HSE03 run on C, substitutional B in a sheet, 5.56% B substitution (remark: doubtful: the k-mesh, or the interpolation on it, may be too coarse) finished: electron work function = 5.8 eV
GGA-PBEsol run on (11-20) trigonal ordered ZnSe0.5Te0.5 surface (P3m1, No. 156), t_film = 4.1 Å finished: surface energy σ = 0.3 J/m²
GGA-PBEsol run on (11-20) rhombohedral BiSb3 surface (R3m, No. 160), t_film = 8.7 Å finished: ionisation energy = 4.3 eV
HSE03 run on rhombohedral Bi2Te3 (R-3m, No. 166), freestanding sheet, 3 layers thick finished: EA = 4.4 eV; vs experiment: Bi2Te3 (R-3m): electron affinity = 5.2 eV